First-principles data

strontium-doped ZrO2 in the polar Pca2_1 phase, Sr on 6.25% of cation sites with compensating V_O on 3.12% of O sites, ε_biax = -2%, (001) film, one Zr30Sr2O62 SQS, monodomain, axes: 1 long, 3 along P (P = 0 in fluorite) by r2SCAN+rVV10 => clamped-ion elastic stiffness constant c33 412 GPa
barium-doped ZrO2 in the polar Pca2_1 phase, Ba on 3.12% of cation sites with compensating V_O on 1.56% of O sites, ε_biax = -2%, (001) film, one Zr31BaO63 SQS, monodomain, axes: 1 long, 3 along P (P = 0 in fluorite) by r2SCAN+rVV10 => clamped-ion elastic stiffness constant c33 419 GPa
polar orthorhombic (Pca21) Hf0.5Zr0.5O2 with Ga on 6.25% of the cation sites and compensating vacancies on 1.56% of the O sites, (111) film at +2% biaxial strain, one quasi-random Hf15Zr15Ga2O63 cell, single domain, axis 1 the long one and 3 along the polarization as counted from fluorite by r2SCAN+rVV10 => clamped-ion elastic stiffness constant c33 425 GPa
FE o-phase HfO2 (Pca2_1) containing clusters of adjacent substitutional La atoms (12.5% of cations) and compensating O vacancies (3.12% of O sites), zero stress, Hf28La4O62 supercell, single domain, axis 1 ∥ long axis, axis 3 ∥ P (fluorite reference) by r2SCAN+rVV10 (remark: the polar phase is strongly distorted) => clamped-ion elastic stiffness constant c33 436 GPa
gallium-doped ZrO2 in the polar Pca2_1 phase, Ga on 6.25% of cation sites with compensating V_O on 1.56% of O sites, ε_biax = -3%, (001) film, one Zr30Ga2O63 SQS, monodomain, axes: 1 long, 3 along P (P = 0 in fluorite) by r2SCAN+rVV10 => clamped-ion elastic stiffness constant c33 461 GPa
polar orthorhombic (Pca21) Hf0.5Zr0.5O2 with Ba on 6.25% of the cation sites and compensating vacancies on 3.12% of the O sites, (001) film at -2% biaxial strain, one quasi-random Hf15Zr15Ba2O62 cell, single domain, axis 1 the long one and 3 along the polarization as counted from fluorite by r2SCAN+rVV10 => clamped-ion elastic stiffness constant c33 418 GPa
wurtzite GaN alloyed with Ca and Ta at 25% and 12.5% of the cation sites, respectively, fully relaxed, single Ga30Ca12Ta6N48 SQS, single domain by r2SCAN+rVV10 => clamped-ion elastic stiffness constant c33 336 GPa
ytterbium-doped Hf0.5Zr0.5O2 in the polar Pca2_1 phase, Yb on 12.5% of cation sites with compensating V_O on 3.12% of O sites, zero stress, single Hf14Zr14Yb4O62 SQS, single domain, axis 1 ∥ long axis, axis 3 ∥ P (fluorite reference) by r2SCAN+rVV10 => clamped-ion elastic stiffness constant c33 428 GPa
lutetium-doped ZrO2 in the polar Pca2_1 phase, Lu on 18.8% of cation sites with compensating V_O on 4.69% of O sites, zero stress, single Zr26Lu6O61 SQS, single domain, axis 1 ∥ long axis, axis 3 ∥ P (fluorite reference) by r2SCAN+rVV10 (remark: the polar phase is strongly distorted) => clamped-ion elastic stiffness constant c33 424 GPa
scandium-doped Hf0.5Zr0.5O2 in the polar Pca2_1 phase, Sc on 12.5% of cation sites with compensating V_O on 3.12% of O sites, ε_biax = 0%, (001) film, one Hf14Zr14Sc4O62 SQS, monodomain, axes: 1 long, 3 along P (P = 0 in fluorite) by r2SCAN+rVV10 => clamped-ion elastic stiffness constant c33 443 GPa
B-doped wurtzite GaN with B on 8.33% of cation sites, single-domain (0001) epitaxial film, -3% biaxial strain, alloy modeled by one Ga44B4N48 SQS by r2SCAN+rVV10 => clamped-ion elastic stiffness constant c33 545 GPa
Ga,Ta-codoped polar orthorhombic Hf0.5Zr0.5O2 (Pca2₁) with 12.5% Ga and 12.5% Ta on the cation sites, zero stress, single Hf12Zr12Ga4Ta4O64 SQS, single domain, axis 1 ∥ long axis, axis 3 ∥ P (fluorite reference) by r2SCAN+rVV10 => clamped-ion elastic stiffness constant c33 454 GPa
scandium-doped ZrO2 in the polar Pca2_1 phase, Sc on 6.25% of cation sites with compensating V_O on 1.56% of O sites, ε_biax = -2%, (001) film, one Zr30Sc2O63 SQS, monodomain, axes: 1 long, 3 along P (P = 0 in fluorite) by r2SCAN+rVV10 => clamped-ion elastic stiffness constant c33 438 GPa
w-Al0.67Sc0.33N:(Be,O) with Be substituting 8.33% of cations and O substituting 8.33% of anions, fully relaxed, single Al28Sc16Be4N44O4 SQS, single domain by r2SCAN+rVV10 => clamped-ion elastic stiffness constant c33 357 GPa
wurtzite AlN alloyed with Li and Ta at 16.7% and 16.7% of the cation sites, respectively, fully relaxed, single Al32Li8Ta8N48 SQS, single domain by r2SCAN+rVV10 => clamped-ion elastic stiffness constant c33 407 GPa
calcium-doped Hf0.5Zr0.5O2 in the polar Pca2_1 phase, Ca on 3.12% of cation sites with compensating V_O on 1.56% of O sites, ε_biax = -3%, (001) film, one Zr16Hf15CaO63 SQS, monodomain, axes: 1 long, 3 along P (P = 0 in fluorite) by r2SCAN+rVV10 => clamped-ion elastic stiffness constant c33 456 GPa
B-doped wurtzite AlN with B on 16.7% of cation sites, single-domain (0001) epitaxial film, -2% biaxial strain, alloy modeled by one Al40B8N48 SQS by r2SCAN+rVV10 (remark: linear only in small strains) => clamped-ion elastic stiffness constant c33 553 GPa
polar orthorhombic (Pca21) Hf0.5Zr0.5O2 with Ge on 6.25% of the cation sites and uncompensated vacancies on 3.12% of the O sites, stress-free, one quasi-random Hf15Zr15Ge2O62 cell, single domain, axis 1 the long one and 3 along the polarization as counted from fluorite by r2SCAN+rVV10 => clamped-ion elastic stiffness constant c33 420 GPa
gadolinium-doped ZrO2 in the polar Pca2_1 phase, Gd on 6.25% of cation sites with compensating V_O on 1.56% of O sites, ε_biax = -3%, (001) film, one Zr30Gd2O63 SQS, monodomain, axes: 1 long, 3 along P (P = 0 in fluorite) by r2SCAN+rVV10 => clamped-ion elastic stiffness constant c33 462 GPa
Y-doped wurtzite Al0.67Sc0.33N with Y on 8.33% of cation sites, single-domain (0001) epitaxial film, +3% biaxial strain, alloy modeled by one Al28Sc16Y4N48 SQS by r2SCAN+rVV10 => clamped-ion elastic stiffness constant c33 320 GPa
polar o-ZrO2 with 6.25% of the cations replaced by Si, ε_biax = -3%, (001) film, one Zr30Si2O64 SQS, monodomain, axes: 1 long, 3 along P (P = 0 in fluorite) by r2SCAN+rVV10 => clamped-ion elastic stiffness constant c33 426 GPa
polar orthorhombic (Pca21) Hf0.5Zr0.5O2 with Tb on 12.5% of the cation sites and compensating vacancies on 3.12% of the O sites, stress-free, one quasi-random Hf14Zr14Tb4O62 cell, single domain, axis 1 the long one and 3 along the polarization as counted from fluorite by r2SCAN+rVV10 => clamped-ion elastic stiffness constant c33 421 GPa
gadolinium-doped HfO2 in the polar Pca2_1 phase, Gd on 6.25% of cation sites with compensating V_O on 1.56% of O sites, ε_biax = +3%, (111) film, one Hf30Gd2O63 SQS, monodomain, axes: 1 long, 3 along P (P = 0 in fluorite) by r2SCAN+rVV10 => clamped-ion elastic stiffness constant c33 421 GPa
B-doped wurtzite GaN with B on 16.7% of cation sites, fully relaxed, single Ga40B8N48 SQS, single domain by r2SCAN+rVV10 => clamped-ion elastic stiffness constant c33 502 GPa
barium-doped ZrO2 in the polar Pca2_1 phase, Ba on 6.25% of cation sites with compensating V_O on 3.12% of O sites, ε_biax = -2%, (001) film, one Zr30Ba2O62 SQS, monodomain, axes: 1 long, 3 along P (P = 0 in fluorite) by r2SCAN+rVV10 => clamped-ion elastic stiffness constant c33 401 GPa
wurtzite Al0.67Sc0.33N alloyed with Mg and Ti at 8.33% and 8.33% of the cation sites, respectively, fully relaxed, single Al24Sc16Ti4Mg4N48 SQS, single domain by r2SCAN+rVV10 => clamped-ion elastic stiffness constant c33 332 GPa